Relaxed structures from a DFT study of these cases:
- a 2-atom Ta cluster on β-Si3N4(10-10) with 4.5 NH2 and 4.5 NH per nm²
- a single Ta adatom on β-Si3N4(10-10) with 4.5 NH2 and 4.5 NH per nm²
- a 3-atom Ta cluster on β-Si3N4(10-10) with 4.5 NH2 and 4.5 NH per nm²
- a 4-atom Ta cluster on β-Si3N4(10-10) with 4.5 NH2 and 4.5 NH per nm²
- a 5-atom Ta cluster on β-Si3N4(10-10) with 4.5 NH2 and 4.5 NH per nm²
- a 6-atom Ta cluster on β-Si3N4(10-10) with 4.5 NH2 and 4.5 NH per nm²

They can include metastable forms and reference structures, such as a clean host or a free molecule. Learned potentials proposed many of the starting structures, and made any amorphous part.

A slab (H30N54Si36Ta, net moment 3 μB), relaxed in r2SCAN+rVV10 with the first 48 atoms held:
121
Lattice="11.5584 0 0 -1.5723 11.451 0 0 0 27.6" pbc="T T F"
H 10.956 0.417 2
H 8.768 2.326 2
H 6.58 4.234 2
H 4.391 6.142 2
H 2.203 8.051 2
H 0.014 9.96 2
H 4.838 0.961 3.159
H 2.649 2.87 3.159
H 0.461 4.778 3.159
H 9.831 6.686 3.159
H 7.642 8.595 3.159
H 5.454 10.504 3.159
Si 10.872 0.317 3.477
Si 8.683 2.225 3.477
Si 6.495 4.134 3.477
Si 4.306 6.042 3.477
Si 2.118 7.951 3.477
Si -0.071 9.859 3.477
N 5.232 0.477 3.956
N 9.247 0.663 3.975
N 3.044 2.386 3.956
N 7.058 2.571 3.975
N 0.855 4.294 3.956
N 4.87 4.48 3.975
N 10.225 6.203 3.956
N 2.681 6.388 3.975
N 8.037 8.111 3.956
N 0.493 8.297 3.975
N 5.848 10.02 3.956
N 9.863 10.205 3.975
N 0.355 1.511 4.179
N 9.725 3.42 4.179
N 7.536 5.328 4.179
N 5.348 7.237 4.179
N 3.159 9.145 4.179
N 0.971 11.054 4.179
Si 1.998 1.186 4.629
Si -0.19 3.095 4.629
Si 9.18 5.004 4.629
Si 6.991 6.912 4.629
Si 4.803 8.82 4.629
Si 2.614 10.729 4.629
Si 6.138 1.516 4.997
Si 3.95 3.425 4.997
Si 1.761 5.333 4.997
Si -0.427 7.242 4.997
Si 8.943 9.15 4.997
Si 6.754 11.059 4.997
N 5.066 2.506 5.945
N 2.873 4.417 5.948
N 0.692 6.332 5.95
N 10.06 8.234 5.944
N 7.87 10.141 5.948
N 7.258 0.597 5.953
N 2.107 1.276 6.348
N 2.727 10.812 6.349
N -0.071 3.187 6.357
N 9.296 5.094 6.359
N 7.11 7.006 6.36
N 4.918 8.913 6.359
Si 3.252 0.378 7.287
Si 1.058 2.277 7.305
Si 10.419 4.179 7.309
Si 8.228 6.086 7.316
Si 6.045 7.998 7.315
Si 3.866 9.918 7.309
Si 7.378 0.74 7.686
Si 5.19 2.635 7.674
Si 3 4.538 7.674
Si 0.814 6.452 7.676
Si 10.182 8.361 7.665
Si 7.993 10.283 7.673
N 6.831 2.322 8.149
N 4.636 4.218 8.136
N 9.638 9.944 8.131
N 9.023 0.409 8.167
N 2.451 6.12 8.162
N 0.265 8.034 8.162
N 4.145 1.435 8.273
N 1.95 3.341 8.31
N -0.228 5.247 8.307
N 9.158 7.148 8.291
N 6.965 9.067 8.277
N 0.763 10.778 8.326
N 4.765 10.982 8.294
N 0.16 1.241 8.373
N 9.529 3.15 8.378
N 7.334 5.064 8.397
N 5.152 6.972 8.402
N 2.964 8.88 8.385
Si 3.511 7.301 8.848
Si 1.333 9.229 8.806
Si -0.858 11.126 8.79
Si 10.089 1.581 8.857
Si 7.897 3.48 8.866
Si 5.693 5.378 8.854
H 0.128 4.793 9.138
H 2.213 2.938 9.206
H 9.431 6.756 9.181
H 4.049 1.306 9.291
H 6.89 8.961 9.277
H 4.467 11.057 9.259
N 5.551 5.061 10.535
N 10.121 1.362 10.575
N 7.871 3.191 10.564
N 3.289 7.196 10.566
N 1.208 9.216 10.586
N -0.887 10.915 10.563
H -1.209 9.973 10.796
H 11.494 0.073 10.916
H 4.717 4.625 10.897
H 3.006 6.294 10.922
H 0.387 8.694 10.897
H 1.995 8.655 10.93
H 9.206 1.479 10.999
H 10.758 2.002 11.044
H 6.963 3.363 10.98
H 8.567 3.697 11.097
H 4.046 7.543 11.14
H 6.002 5.633 11.232
Ta 1.172 11.368 11.369

A slab (H30N54Si36Ta, net moment 3 μB), relaxed in r2SCAN+rVV10 with the first 48 atoms held:
121
Lattice="11.5584 0 0 -1.5723 11.451 0 0 0 27.6" pbc="T T F"
H 10.956 0.417 2
H 8.768 2.326 2
H 6.58 4.234 2
H 4.391 6.142 2
H 2.203 8.051 2
H 0.014 9.96 2
H 4.838 0.961 3.159
H 2.649 2.87 3.159
H 0.461 4.778 3.159
H 9.831 6.686 3.159
H 7.642 8.595 3.159
H 5.454 10.504 3.159
Si 10.872 0.317 3.477
Si 8.683 2.225 3.477
Si 6.495 4.134 3.477
Si 4.306 6.042 3.477
Si 2.118 7.951 3.477
Si -0.071 9.859 3.477
N 5.232 0.477 3.956
N 9.247 0.663 3.975
N 3.044 2.386 3.956
N 7.058 2.571 3.975
N 0.855 4.294 3.956
N 4.87 4.48 3.975
N 10.225 6.203 3.956
N 2.681 6.388 3.975
N 8.037 8.111 3.956
N 0.493 8.297 3.975
N 5.848 10.02 3.956
N 9.863 10.205 3.975
N 0.355 1.511 4.179
N 9.725 3.42 4.179
N 7.536 5.328 4.179
N 5.348 7.237 4.179
N 3.159 9.145 4.179
N 0.971 11.054 4.179
Si 1.998 1.186 4.629
Si -0.19 3.095 4.629
Si 9.18 5.004 4.629
Si 6.991 6.912 4.629
Si 4.803 8.82 4.629
Si 2.614 10.729 4.629
Si 6.138 1.516 4.997
Si 3.95 3.425 4.997
Si 1.761 5.333 4.997
Si -0.427 7.242 4.997
Si 8.943 9.15 4.997
Si 6.754 11.059 4.997
N 7.25 0.6 5.947
N 5.063 2.509 5.948
N 2.874 4.418 5.946
N 0.685 6.321 5.94
N 10.057 8.226 5.941
N 7.875 10.143 5.947
N 2.125 1.276 6.362
N -0.064 3.188 6.359
N 9.309 5.105 6.36
N 7.098 6.992 6.353
N 4.912 8.9 6.356
N 2.741 10.819 6.359
Si 3.257 0.366 7.31
Si 1.07 2.287 7.307
Si 10.431 4.189 7.312
Si 8.234 6.093 7.313
Si 6.045 7.991 7.312
Si 3.865 9.902 7.315
Si 7.378 0.738 7.671
Si 5.197 2.657 7.673
Si 3.012 4.565 7.671
Si 0.823 6.461 7.659
Si 10.186 8.364 7.662
Si 7.995 10.269 7.676
N 9.026 0.415 8.12
N 6.835 2.322 8.15
N 4.645 4.234 8.144
N 2.456 6.144 8.143
N 0.272 8.04 8.115
N 9.659 9.954 8.128
N 4.152 1.445 8.305
N 1.977 3.348 8.306
N -0.202 5.248 8.284
N 9.145 7.169 8.278
N 6.952 9.069 8.274
N 4.764 10.985 8.301
N 0.169 1.25 8.382
N 9.542 3.154 8.392
N 7.348 5.063 8.39
N 5.156 6.971 8.398
N 2.968 8.883 8.404
N 0.79 10.782 8.388
Si 10.087 1.571 8.814
Si 1.325 9.195 8.83
Si -0.852 11.129 8.81
Si 7.903 3.488 8.855
Si 5.716 5.392 8.868
Si 3.526 7.299 8.861
H 2.346 2.898 9.133
H 4.483 1.021 9.162
H 0.025 4.897 9.204
H 5.025 10.627 9.214
H 8.952 7.186 9.271
H 6.978 8.937 9.288
N 1.07 8.993 10.532
N 9.992 1.313 10.572
N 7.875 3.22 10.567
N 5.673 5.108 10.569
N 3.471 7.022 10.564
N -1 11.043 10.581
H 9.092 1.712 10.876
H 6.944 3.358 10.95
H 0.553 8.19 10.857
H -0.379 10.293 10.905
H 0.939 0.449 10.997
H 4.764 5.328 10.961
H 2.563 7.06 11.002
H 10.701 1.862 11.058
H 8.494 3.842 11.077
H 6.365 5.637 11.089
H 4.133 7.552 11.12
H 1.77 9.277 11.202
Ta 8.451 10.588 11.312

A slab (H30N54Si36Ta, net moment 3 μB), relaxed in r2SCAN+rVV10 with the first 48 atoms held:
121
Lattice="11.5584 0 0 -1.5723 11.451 0 0 0 27.6" pbc="T T F"
H 10.956 0.417 2
H 8.768 2.326 2
H 6.58 4.234 2
H 4.391 6.142 2
H 2.203 8.051 2
H 0.014 9.96 2
H 4.838 0.961 3.159
H 2.649 2.87 3.159
H 0.461 4.778 3.159
H 9.831 6.686 3.159
H 7.642 8.595 3.159
H 5.454 10.504 3.159
Si 10.872 0.317 3.477
Si 8.683 2.225 3.477
Si 6.495 4.134 3.477
Si 4.306 6.042 3.477
Si 2.118 7.951 3.477
Si -0.071 9.859 3.477
N 5.232 0.477 3.956
N 9.247 0.663 3.975
N 3.044 2.386 3.956
N 7.058 2.571 3.975
N 0.855 4.294 3.956
N 4.87 4.48 3.975
N 10.225 6.203 3.956
N 2.681 6.388 3.975
N 8.037 8.111 3.956
N 0.493 8.297 3.975
N 5.848 10.02 3.956
N 9.863 10.205 3.975
N 0.355 1.511 4.179
N 9.725 3.42 4.179
N 7.536 5.328 4.179
N 5.348 7.237 4.179
N 3.159 9.145 4.179
N 0.971 11.054 4.179
Si 1.998 1.186 4.629
Si -0.19 3.095 4.629
Si 9.18 5.004 4.629
Si 6.991 6.912 4.629
Si 4.803 8.82 4.629
Si 2.614 10.729 4.629
Si 6.138 1.516 4.997
Si 3.95 3.425 4.997
Si 1.761 5.333 4.997
Si -0.427 7.242 4.997
Si 8.943 9.15 4.997
Si 6.754 11.059 4.997
N 5.062 2.499 5.949
N 0.682 6.318 5.947
N 10.056 8.231 5.936
N 7.874 10.142 5.941
N 7.255 0.592 5.951
N 2.871 4.412 5.951
N 2.101 1.264 6.353
N -0.081 3.176 6.353
N 9.306 5.111 6.358
N 7.129 7.038 6.363
N 4.922 8.927 6.363
N 2.718 10.817 6.355
Si 3.219 0.346 7.31
Si 1.031 2.245 7.309
Si 10.405 4.153 7.306
Si 8.202 6.06 7.298
Si 6.023 7.973 7.306
Si 3.832 9.895 7.313
Si 10.189 8.375 7.646
Si 7.383 0.734 7.681
Si 5.179 2.633 7.68
Si 2.987 4.542 7.682
Si 0.807 6.446 7.672
Si 8.006 10.303 7.657
N 0.242 8.024 8.122
N 9.624 9.93 8.117
N 9.021 0.4 8.156
N 6.809 2.291 8.165
N 4.616 4.202 8.156
N 2.427 6.119 8.172
N 4.152 1.401 8.284
N 9.504 3.123 8.347
N 1.927 3.337 8.282
N 7.306 5.016 8.32
N -0.284 5.266 8.301
N 5.116 6.936 8.331
N 9.112 7.158 8.346
N 4.804 10.922 8.302
N 0.15 1.207 8.373
N 2.934 8.867 8.376
N 6.973 9.04 8.352
N 0.762 10.771 8.393
Si 10.093 1.586 8.905
Si 7.888 3.463 8.858
Si 5.694 5.371 8.856
H 9.734 6.54 8.879
Si 3.507 7.291 8.872
Si 1.303 9.183 8.855
H 6.27 9.559 8.89
Si -0.875 11.093 8.864
H -0.058 4.914 9.223
H 4.434 11.093 9.228
H 3.948 1.41 9.273
H 1.901 3.179 9.279
Ta 8.026 8.054 10.17
N 5.657 5.088 10.548
N 1.207 8.826 10.533
N -1.065 10.845 10.536
N 10.137 1.579 10.602
N 7.87 3.252 10.556
N 3.539 7.063 10.568
H 4.734 5.229 10.943
H 0.271 8.694 10.899
H 9.897 10.08 10.872
H 10.684 0.824 10.997
H 6.981 3.523 10.965
H 8.609 3.742 11.047
H 2.692 7.35 11.041
H 4.358 7.429 11.04
H 9.256 1.716 11.078
H 6.31 5.691 11.056
H 1.742 9.398 11.174
H -0.369 11.116 11.212

A slab (H30N54Si36Ta, net moment 3 μB), relaxed in PBEsol with the first 48 atoms held:
121
Lattice="11.5584 0 0 -1.5723 11.451 0 0 0 27.6" pbc="T T F"
H 10.956 0.417 2
H 8.768 2.326 2
H 6.58 4.234 2
H 4.391 6.142 2
H 2.203 8.051 2
H 0.014 9.96 2
H 4.838 0.961 3.159
H 2.649 2.87 3.159
H 0.461 4.778 3.159
H 9.831 6.686 3.159
H 7.642 8.595 3.159
H 5.454 10.504 3.159
Si 10.872 0.317 3.477
Si 8.683 2.225 3.477
Si 6.495 4.134 3.477
Si 4.306 6.042 3.477
Si 2.118 7.951 3.477
Si -0.071 9.859 3.477
N 5.232 0.477 3.956
N 9.247 0.663 3.975
N 3.044 2.386 3.956
N 7.058 2.571 3.975
N 0.855 4.294 3.956
N 4.87 4.48 3.975
N 10.225 6.203 3.956
N 2.681 6.388 3.975
N 8.037 8.111 3.956
N 0.493 8.297 3.975
N 5.848 10.02 3.956
N 9.863 10.205 3.975
N 0.355 1.511 4.179
N 9.725 3.42 4.179
N 7.536 5.328 4.179
N 5.348 7.237 4.179
N 3.159 9.145 4.179
N 0.971 11.054 4.179
Si 1.998 1.186 4.629
Si -0.19 3.095 4.629
Si 9.18 5.004 4.629
Si 6.991 6.912 4.629
Si 4.803 8.82 4.629
Si 2.614 10.729 4.629
Si 6.138 1.516 4.997
Si 3.95 3.425 4.997
Si 1.761 5.333 4.997
Si -0.427 7.242 4.997
Si 8.943 9.15 4.997
Si 6.754 11.059 4.997
N 0.691 6.329 5.946
N 10.057 8.225 5.945
N 7.25 0.602 5.951
N 5.068 2.515 5.953
N 2.879 4.425 5.952
N 7.873 10.142 5.954
N 2.131 1.28 6.369
N -0.059 3.189 6.366
N 9.315 5.107 6.367
N 7.099 6.99 6.36
N 4.912 8.899 6.365
N 2.745 10.819 6.368
Si 3.266 0.375 7.324
Si 1.079 2.297 7.321
Si 10.443 4.199 7.326
Si 8.245 6.103 7.324
Si 6.056 8 7.327
Si 3.876 9.911 7.33
Si 7.384 0.749 7.677
Si 5.204 2.665 7.682
Si 3.018 4.571 7.681
Si 0.83 6.466 7.67
Si 10.198 8.374 7.667
Si 8.005 10.279 7.692
N 9.034 0.432 8.12
N 0.284 8.05 8.127
N 9.677 9.967 8.12
N 6.843 2.333 8.163
N 4.654 4.244 8.156
N 2.465 6.151 8.159
N 4.159 1.453 8.339
N 1.994 3.347 8.341
N -0.179 5.242 8.317
N 9.161 7.175 8.295
N 6.955 9.083 8.3
N 4.763 11.001 8.332
N 0.182 1.265 8.413
N 9.556 3.164 8.418
N 7.362 5.075 8.417
N 5.168 6.98 8.427
N 2.981 8.895 8.438
N 0.802 10.796 8.419
Si 10.096 1.574 8.842
Si -0.85 11.137 8.838
Si 7.915 3.496 8.88
Si 5.726 5.398 8.895
Si 3.535 7.305 8.888
Si 1.331 9.205 8.858
H 4.599 0.949 9.114
H 2.478 2.812 9.069
H 0.189 4.783 9.152
H 5.104 10.591 9.208
H 8.977 7.186 9.3
H 7.013 8.97 9.331
N 9.979 1.327 10.611
N 7.881 3.223 10.601
N 5.67 5.102 10.602
N 3.473 7.012 10.599
N 1.046 9.005 10.568
N -1.001 11.039 10.619
H 9.071 1.773 10.896
H 0.532 8.179 10.873
H -0.354 10.275 10.923
H 0.952 0.456 11.034
H 6.932 3.395 10.965
H 4.742 5.355 10.969
H 2.546 7.057 11.021
H 10.708 1.879 11.094
H 8.5 3.869 11.102
H 6.359 5.656 11.122
H 4.122 7.576 11.155
H 1.753 9.281 11.248
Ta 8.477 10.65 11.284

A slab (H30N54Si36Ta, net moment 3 μB), relaxed in rev-vdW-DF2 with the first 48 atoms held:
121
Lattice="11.5584 0 0 -1.5723 11.451 0 0 0 27.6" pbc="T T F"
H 10.956 0.417 2
H 8.768 2.326 2
H 6.58 4.234 2
H 4.391 6.142 2
H 2.203 8.051 2
H 0.014 9.96 2
H 4.838 0.961 3.159
H 2.649 2.87 3.159
H 0.461 4.778 3.159
H 9.831 6.686 3.159
H 7.642 8.595 3.159
H 5.454 10.504 3.159
Si 10.872 0.317 3.477
Si 8.683 2.225 3.477
Si 6.495 4.134 3.477
Si 4.306 6.042 3.477
Si 2.118 7.951 3.477
Si -0.071 9.859 3.477
N 5.232 0.477 3.956
N 9.247 0.663 3.975
N 3.044 2.386 3.956
N 7.058 2.571 3.975
N 0.855 4.294 3.956
N 4.87 4.48 3.975
N 10.225 6.203 3.956
N 2.681 6.388 3.975
N 8.037 8.111 3.956
N 0.493 8.297 3.975
N 5.848 10.02 3.956
N 9.863 10.205 3.975
N 0.355 1.511 4.179
N 9.725 3.42 4.179
N 7.536 5.328 4.179
N 5.348 7.237 4.179
N 3.159 9.145 4.179
N 0.971 11.054 4.179
Si 1.998 1.186 4.629
Si -0.19 3.095 4.629
Si 9.18 5.004 4.629
Si 6.991 6.912 4.629
Si 4.803 8.82 4.629
Si 2.614 10.729 4.629
Si 6.138 1.516 4.997
Si 3.95 3.425 4.997
Si 1.761 5.333 4.997
Si -0.427 7.242 4.997
Si 8.943 9.15 4.997
Si 6.754 11.059 4.997
N 7.251 0.602 5.956
N 5.066 2.512 5.958
N 2.876 4.421 5.956
N 0.688 6.324 5.95
N 10.059 8.227 5.95
N 7.874 10.142 5.956
N 2.124 1.276 6.373
N -0.065 3.188 6.37
N 9.307 5.104 6.372
N 7.097 6.992 6.365
N 4.911 8.9 6.368
N 2.74 10.818 6.371
Si 3.267 0.379 7.333
Si 1.079 2.299 7.329
Si 10.442 4.202 7.334
Si 8.245 6.107 7.334
Si 6.057 8.005 7.335
Si 3.876 9.915 7.337
Si 7.394 0.756 7.685
Si 5.212 2.673 7.69
Si 3.027 4.58 7.687
Si 0.838 6.478 7.676
Si 10.202 8.383 7.676
Si 8.012 10.287 7.693
N 9.046 0.439 8.132
N 0.293 8.063 8.131
N 9.68 9.977 8.138
N 6.855 2.345 8.167
N 4.666 4.258 8.158
N 2.477 6.166 8.159
N 4.164 1.462 8.333
N 1.989 3.364 8.332
N -0.19 5.264 8.312
N 9.159 7.186 8.305
N 6.965 9.087 8.305
N 4.777 11.002 8.329
N 0.19 1.276 8.439
N 9.564 3.18 8.45
N 7.369 5.089 8.445
N 0.812 10.808 8.448
N 5.176 6.995 8.453
N 2.99 8.908 8.461
Si 10.102 1.586 8.863
Si 7.918 3.506 8.905
Si 5.731 5.408 8.917
Si 3.54 7.315 8.91
Si 1.339 9.212 8.881
Si -0.84 11.145 8.86
H 4.483 1.042 9.206
H 2.338 2.921 9.182
H 0.021 4.92 9.247
H 8.964 7.204 9.306
H 6.988 8.969 9.331
H 5.029 10.65 9.255
N 9.982 1.31 10.632
N 7.869 3.214 10.624
N 5.66 5.095 10.624
N 3.458 7.009 10.62
N 1.056 8.987 10.586
N -1.012 11.038 10.644
H 9.072 1.728 10.924
H 0.529 8.172 10.896
H 6.921 3.349 10.995
H 4.732 5.314 11
H 2.531 7.033 11.038
H -0.383 10.276 10.962
H 0.941 0.447 11.073
H 10.696 1.869 11.13
H 8.481 3.844 11.153
H 6.343 5.631 11.167
H 4.101 7.556 11.197
H 1.746 9.273 11.278
Ta 8.462 10.624 11.404

A slab (H30N54Si36Ta2, net moment 2 μB), relaxed in r2SCAN+rVV10 with the first 48 atoms held:
122
Lattice="11.5584 0 0 -1.5723 11.451 0 0 0 27.6" pbc="T T F"
H 10.956 0.417 2
H 8.768 2.326 2
H 6.58 4.234 2
H 4.391 6.142 2
H 2.203 8.051 2
H 0.014 9.96 2
H 4.838 0.961 3.159
H 2.649 2.87 3.159
H 0.461 4.778 3.159
H 9.831 6.686 3.159
H 7.642 8.595 3.159
H 5.454 10.504 3.159
Si 10.872 0.317 3.477
Si 8.683 2.225 3.477
Si 6.495 4.134 3.477
Si 4.306 6.042 3.477
Si 2.118 7.951 3.477
Si -0.071 9.859 3.477
N 5.232 0.477 3.956
N 9.247 0.663 3.975
N 3.044 2.386 3.956
N 7.058 2.571 3.975
N 0.855 4.294 3.956
N 4.87 4.48 3.975
N 10.225 6.203 3.956
N 2.681 6.388 3.975
N 8.037 8.111 3.956
N 0.493 8.297 3.975
N 5.848 10.02 3.956
N 9.863 10.205 3.975
N 0.355 1.511 4.179
N 9.725 3.42 4.179
N 7.536 5.328 4.179
N 5.348 7.237 4.179
N 3.159 9.145 4.179
N 0.971 11.054 4.179
Si 1.998 1.186 4.629
Si -0.19 3.095 4.629
Si 9.18 5.004 4.629
Si 6.991 6.912 4.629
Si 4.803 8.82 4.629
Si 2.614 10.729 4.629
Si 6.138 1.516 4.997
Si 3.95 3.425 4.997
Si 1.761 5.333 4.997
Si -0.427 7.242 4.997
Si 8.943 9.15 4.997
Si 6.754 11.059 4.997
N 2.868 4.412 5.945
N 0.686 6.321 5.937
N 10.056 8.223 5.937
N 7.866 10.135 5.95
N 7.259 0.602 5.958
N 5.066 2.505 5.951
N 2.114 1.272 6.355
N -0.062 3.196 6.358
N 9.321 5.134 6.364
N 7.107 7.018 6.354
N 4.903 8.906 6.353
N 2.717 10.811 6.355
Si 3.226 0.347 7.314
Si 1.043 2.25 7.308
Si 10.408 4.168 7.301
Si 8.213 6.082 7.302
Si 6.02 7.986 7.308
Si 3.837 9.893 7.311
Si 10.187 8.372 7.65
Si 7.381 0.731 7.694
Si 5.189 2.634 7.683
Si 2.992 4.547 7.669
Si 0.825 6.467 7.65
Si 7.987 10.262 7.678
N 4.611 4.207 8.141
N 2.437 6.127 8.141
N 0.26 8.033 8.1
N 9.631 9.924 8.12
N 9.017 0.374 8.191
N 6.824 2.305 8.194
N 4.126 1.434 8.29
N 9.5 3.114 8.307
N 1.912 3.359 8.301
N 7.282 5.044 8.305
N -0.237 5.241 8.35
N 9.173 7.118 8.341
N 6.974 9.022 8.289
N 4.761 10.962 8.283
N 0.15 1.217 8.367
N 5.124 6.959 8.37
N 2.942 8.874 8.389
N 0.759 10.779 8.398
Si 7.904 3.523 8.836
Si 5.673 5.379 8.84
Si 10.075 1.578 8.859
H 0.357 4.619 8.911
Si 3.501 7.296 8.875
Si 1.306 9.197 8.866
Si -0.89 11.096 8.86
H 8.561 7.486 9.086
H 2.16 3.004 9.215
H 4.259 1.155 9.251
H 6.815 8.991 9.288
H 4.763 10.782 9.277
Ta 10.306 6.27 10.237
N 5.619 5.075 10.53
N 1.152 8.883 10.53
N -1.21 10.902 10.536
N 9.916 1.601 10.575
N 7.902 3.494 10.59
N 3.463 7.011 10.566
H 10.191 9.947 10.844
H 8.374 2.635 10.91
H 6.943 3.536 10.941
H 4.686 5.19 10.914
H 0.321 8.381 10.874
H 10.282 0.754 11.001
H 10.389 2.404 10.993
H 2.578 7.248 10.999
H 6.255 5.66 11.085
H 4.216 7.419 11.105
H 1.55 9.481 11.238
H -0.619 11.375 11.207
Ta 8.834 5.271 11.62

A slab (H30N54Si36Ta2, net moment 2 μB), relaxed in r2SCAN+rVV10 with the first 48 atoms held:
122
Lattice="11.5584 0 0 -1.5723 11.451 0 0 0 27.6" pbc="T T F"
H 10.956 0.417 2
H 8.768 2.326 2
H 6.58 4.234 2
H 4.391 6.142 2
H 2.203 8.051 2
H 0.014 9.96 2
H 4.838 0.961 3.159
H 2.649 2.87 3.159
H 0.461 4.778 3.159
H 9.831 6.686 3.159
H 7.642 8.595 3.159
H 5.454 10.504 3.159
Si 10.872 0.317 3.477
Si 8.683 2.225 3.477
Si 6.495 4.134 3.477
Si 4.306 6.042 3.477
Si 2.118 7.951 3.477
Si -0.071 9.859 3.477
N 5.232 0.477 3.956
N 9.247 0.663 3.975
N 3.044 2.386 3.956
N 7.058 2.571 3.975
N 0.855 4.294 3.956
N 4.87 4.48 3.975
N 10.225 6.203 3.956
N 2.681 6.388 3.975
N 8.037 8.111 3.956
N 0.493 8.297 3.975
N 5.848 10.02 3.956
N 9.863 10.205 3.975
N 0.355 1.511 4.179
N 9.725 3.42 4.179
N 7.536 5.328 4.179
N 5.348 7.237 4.179
N 3.159 9.145 4.179
N 0.971 11.054 4.179
Si 1.998 1.186 4.629
Si -0.19 3.095 4.629
Si 9.18 5.004 4.629
Si 6.991 6.912 4.629
Si 4.803 8.82 4.629
Si 2.614 10.729 4.629
Si 6.138 1.516 4.997
Si 3.95 3.425 4.997
Si 1.761 5.333 4.997
Si -0.427 7.242 4.997
Si 8.943 9.15 4.997
Si 6.754 11.059 4.997
N 5.068 2.508 5.948
N 0.689 6.319 5.946
N 10.051 8.224 5.938
N 7.864 10.138 5.95
N 7.256 0.6 5.96
N 2.874 4.419 5.952
N 2.112 1.269 6.358
N -0.069 3.182 6.354
N 9.322 5.116 6.35
N 7.127 7.047 6.351
N 4.903 8.908 6.353
N 2.719 10.813 6.356
Si 3.221 0.342 7.315
Si 1.045 2.257 7.311
Si 10.426 4.171 7.295
Si 8.214 6.082 7.273
Si 6.035 8.004 7.302
Si 3.833 9.891 7.307
Si 7.374 0.711 7.695
Si 5.179 2.624 7.677
Si 2.991 4.544 7.684
Si 0.823 6.457 7.669
Si 10.179 8.366 7.658
Si 7.993 10.268 7.677
N 0.249 8.025 8.105
N 9.637 9.937 8.09
N 9.014 0.381 8.193
N 6.811 2.279 8.194
N 4.622 4.199 8.157
N 7.264 4.988 8.186
N 2.443 6.123 8.186
N 4.132 1.418 8.294
N 9.51 3.143 8.343
N 1.933 3.344 8.293
N -0.255 5.265 8.293
N 5.123 6.959 8.332
N 6.992 9.017 8.3
N 4.764 10.942 8.293
N 0.146 1.231 8.379
N 9.165 7.093 8.361
N 2.932 8.876 8.379
N 0.76 10.775 8.404
Si 7.881 3.505 8.79
Si 5.703 5.403 8.78
H 9.848 6.41 8.752
Si 10.072 1.584 8.861
Si 3.511 7.313 8.864
Si 1.292 9.184 8.857
Si -0.891 11.102 8.854
H 4.367 1.058 9.208
H 2.144 3.005 9.221
H -0.086 4.963 9.244
H 6.738 9.044 9.299
H 4.852 10.689 9.268
N 5.647 5.245 10.538
Ta 8.5 7.643 10.477
N 1.14 8.814 10.522
N -1.203 10.901 10.52
N 9.884 1.597 10.58
N 7.823 3.596 10.55
N 3.59 7.145 10.579
H 5.36 4.309 10.83
H 4.871 5.858 10.845
H 0.23 8.473 10.831
H 10.099 9.953 10.816
H 8.589 3.001 10.892
H 6.995 3.137 10.928
H 10.006 0.679 10.995
H 10.556 2.206 11.039
H 2.708 7.317 11.047
H 4.309 7.729 11.005
H 1.539 9.422 11.224
H -0.622 11.343 11.219
Ta 7.607 5.796 11.505
